Si on Al's site next to a vacancy of N in wurtzite AlN (P63mc) (charge -3, spin 1/2, about Cs symmetry, nucleus: N with 4 Al at 1.88 to 1.93 Å, 3.8 Å from the atom with the most spin, mean of 2 alike) was studied in DD-PBE0 on HSE06 geometries, where its a_iso(¹⁴N) equals 11.1 MHz, its axial part b of the ¹⁴N hyperfine interaction (A∥ = a_iso + 2b) equals 1.57 MHz, its ¹⁴N nuclear quadrupole coupling constant equals 0.07 MHz and its ∫(ρ↑ − ρ↓) dV over the atom's Voronoi cell equals 0.034 electrons.

RuO4 adsorbed on Cl-terminated Si(111), with one Cl on each top Si atom (coverage 0.87 per nm², reacted: split into RuO2Cl (with Cl from the surface, on Si) and 2 × O (on Si), 2 Ru-O bonds opened) was studied in HSE06-D3//r²SCAN+rVV10 (remark: not checked against measurements; other products may be lower), where its reactive adsorption energy from the gas (negative if exothermic) equals -6.31 eV.

a shorted ferroelectric capacitor with P4mm PbZr0.5Ti0.5O3(001) meeting the terminal Ni plane of NiAl(001) at both interfaces (16 cation planes thick, ending in (Zr,Ti)O2 below and PbO above, ordered alloy, CsCl-type NiAl strained to fit the film, abrupt single-domain model, at the top electrode) was studied in r²SCAN+rVV10 (remark: this method missed its lab check; carriers spilled into the film in r2SCAN+rVV10, so barriers and fields reflect a pinned band edge, not the interface; includes any change in the interface's bonding), where its switching-induced shift of the electron injection barrier (P away from minus toward the electrode) equals 0.92 eV and its effective charge-screening length l_eff equals 0.057 Å.

The recoil ejection of CuBr from the surface of copper (111) (clean starting surface, added bromine coverage 6.1 nm⁻²) (outward normal recoil on the CuBr moiety as a whole, bridging ligands shared with neighbours included, surface coordination 9 Cu-Cu/2 Br-Cu, Cu 2.03 Å down from the highest atom, 0.66 nm² surface cell, 0 K, 6.232 eV, one trajectory) was studied in r²SCAN molecular dynamics, where its peak force opposing CuBr ejection equals 1.65 eV/Å, its height gain of the CuBr at peak restoring force equals 0.500 Å, its polar angle of the CuBr flight direction upon escape from the surface equals 35 deg, its lateral kinetic energy of CuBr as it clears the surface equals 0.23 eV, its rotation-vibration kinetic energy of the CuBr fragment as it breaks free of the surface equals 0.04 eV and its lattice kinetic energy as the departing CuBr clears the slab equals 0.56 eV.